Simulation summary

compound & case & functional & remark & log10 of the equilibrium fractional coverage of the molecular (non-dissociated) precursor state at 250 °C, ignoring its reactions \\
\hline
OH-terminated amorphous HfO$_{2}$ (6.7 OH nm⁻²) & HfCl4 adsorbed on a full inhibitor layer of iodoethane (bound by EtI → C2H5* + I*; 1.7 per nm²), 1.19 nm² cell, gas at 10 Pa & transition-state theory on r²SCAN+rVV10 & not checked against measurements; one patch of a glass that a learned potential made; with estimated vibrations & 0.0 \\
clean W(110) surface & tetrakis(dimethylamido)molybdenum adsorbed on a full inhibitor layer of butanethiol (bound by BuSH → C4H9* + S* + ½ H2; 2.7 per nm²), 1.48 nm² cell, gas at 10 Pa & transition-state theory on optB88-vdW//r²SCAN+rVV10 & not checked against measurements; with estimated vibrations & -4.2 \\
OH-terminated amorphous SiO$_{2}$ (4.1 OH nm⁻²) & tricarbonyl(cycloheptatriene)molybdenum adsorbed on a full inhibitor layer of (dimethylamino)trimethylsilane (bound by SiMe3(NMe2) + H* → SiC3H9* + C2H7N; 2.8 per nm²), less one molecule per cell,, 1.45 nm² cell, gas at 10 Pa & transition-state theory on optB88-vdW//r²SCAN+rVV10 & not checked against measurements; one patch of a glass that a learned potential made; the slab has a lower form; with estimated vibrations & -5.3 \\
TiN(100) (clean surface) & bis(cyclopentadienyl)dihydridomolybdenum adsorbed on a full inhibitor layer of bis(dimethylamino)dimethylsilane (bound by SiMe2(NMe2)2 → SiC4H12N* + C2H6N*; 1.1 per nm²), 1.78 nm² cell, gas at 10 Pa & transition-state theory on rev-vdW-DF2//r²SCAN+rVV10 & not checked against measurements; its electronic state is in doubt; with estimated vibrations & -8.3 \\
bare Cu(111) & tetraisopropoxohafnium adsorbed on a full inhibitor layer of acetylacetone (enol) (bound by Hacac → C5H7O2* + ½ H2; 2.7 per nm²), less one molecule per cell,, 1.48 nm² cell, gas at 10 Pa & transition-state theory on rev-vdW-DF2//r²SCAN+rVV10 & not checked against measurements; with estimated vibrations & -10.6 \\
OH-terminated amorphous TiO$_{2}$ (4.1 OH nm⁻²) & bis(ethylcyclopentadienyl)ruthenium adsorbed on a full inhibitor layer of acetic acid (bound by AcOH + OH* → C2H3O2* + H2O; 4.1 per nm²), less one molecule per cell,, 1.46 nm² cell, gas at 10 Pa & transition-state theory on optB88-vdW//r²SCAN+rVV10 & not checked against measurements; one patch of a glass that a learned potential made; with estimated vibrations & -1.8 \\
clean Ru(0001) surface & (1-ethyl-1,4-cyclohexadiene)(ethylbenzene)ruthenium adsorbed on a full inhibitor layer of pyridine (bound by pyridine → pyridine*; 2.5 per nm²), less one molecule per cell,, 1.57 nm² cell, gas at 10 Pa & transition-state theory on optB88-vdW//r²SCAN+rVV10 & not checked against measurements; with estimated vibrations & -1.4 \\
β-Si3N4(0001) with 6.0 OH and 6.0 NH per nm², carrying the product of O-H* + Ru(tmm)(CO)3 → O-Ru(CO)3(tmm·H)* & H2 adsorbed, 1.50 nm² cell, gas at 10 Pa & transition-state theory on r²SCAN+rVV10 & not checked against measurements; the slab has a lower form & -7.7 \\
OH-terminated amorphous Al$_{2}$O$_{3}$ (7.2 OH nm⁻²) & benzotriazole adsorbed, 1.11 nm² cell, gas at 10 Pa & transition-state theory on ωB97M-V//r²SCAN+rVV10 & not checked against measurements; includes a surface proton's move; one patch of a glass that a learned potential made; the slab has a lower form & -0.6 \\
Si(100)-(2×1), with one H on each dimer atom & butylphosphonic acid adsorbed, 1.18 nm² cell, gas at 10 Pa & transition-state theory on optB88-vdW//r²SCAN+rVV10 & not checked against measurements & -7.2 \\
clean (001) surface of C54-TiSi$_{2}$ & RuO4 adsorbed, 1.57 nm² cell, gas at 10 Pa & transition-state theory on rev-vdW-DF2//r²SCAN+rVV10 & not checked against measurements; includes a rearrangement of the surface; the adsorbed molecule has a nearly broken bond; the slab has a lower form & 0.0 \\
clean Mo(110) surface & tricarbonyl(cycloheptatriene)molybdenum adsorbed on a full inhibitor layer of pyridine (bound by pyridine → C5H4N* + ½ H2; 4.6 per nm²), less one molecule per cell,, 1.54 nm² cell, gas at 10 Pa & transition-state theory on r²SCAN+rVV10 & not checked against measurements; with estimated vibrations & -6.8 \\